DFT results

A surface Rh atom (bonded to 9 Rh, and to O and C of the adsorbate; level with the adsorbate-free surface's top heavy atom) beside the adsorbed product of the step CoCp(CO)2 → Co(C5H5)(CO)* + CO* on bare Rh(111) (coverage 1.01 per nm²) was studied in r2SCAN ΔSCF on r2SCAN+rVV10 geometries (remark: its lab check passed, but had no case like this; the product may have lower forms), where its Rh 3d5/2 core-level binding energy relative to EF (calibrated against one experimental peak) equals 307.04 eV, its ΔBE(Rh 3d5/2) vs. the substrate peak equals -0.18 eV, its ΔBE_initial(Rh 3d5/2) vs. substrate peak equals -0.24 eV and its final-state term of ΔEB(Rh 3d5/2) relative to the substrate peak equals 0.06 eV.